Simulation summary

Q: What does rev-vdW-DF2 give for the band of the antisymmetric C-H stretch of CH3 bonded to N (the highest in wavenumber of 3 such; one mode per cell) at the reacting site after the step O-H* + Hf(NEtMe)4 → O-Hf(NEtMe)3* + HNEtMe on α-cristobalite SiO2(101) with a single-silanol density of 4.9 nm⁻² (lateral cell size 1.6 nm²) (remark: not checked against measurements; the product may have lower forms)?
A: The infrared intensity per cell for polarization perpendicular to the surface is 2.9 km/mol.

Q: What does rev-vdW-DF2 give for the band of the umbrella of GeH3 bonded to Si (one mode per cell) at the reacting site after the step GeH4(g) → GeH3* + H* (at two bonded surface atoms (bare Si and bare Si)) on Si(110) surface with all other sites capped by H (lateral cell size 1.3 nm²) (remark: not checked against measurements; the product may have lower forms)?
A: The infrared intensity per cell for polarization perpendicular to the surface is 77 km/mol.